Computed values

tetragonal YGa2Ge2 in I4/mmm by HISS -> electronic DOS in a window of about ±0.2 eV centered on the Fermi energy 0.267 states/eV per atom